Task: estimate the r2SCAN+rVV10 result for Rb4NaCe3Se8 [R-3m, #166].
Answer: spin polarisation of current 100 %

Task: estimate the r2SCAN result for ordered TiFeRhIn0.5Al0.5 [P-4m2, #115].
Answer: shear modulus 70.6 GPa, Young's modulus 185 GPa, Poisson ratio 0.31, density 7.97 g/cm³, hydrostatic bulk modulus 159 GPa and universal anisotropy index 0.84

Q: What does r2SCAN give for Sc3MnFe8 [R3m]?
A: The formation energy is -0.09 eV per atom.

Task: estimate the r2SCAN result for La2RhIn8 [P4/mmm].
Answer: resistivity times mean free path along worst axis 33.9 ×10⁻¹⁶ Ω m²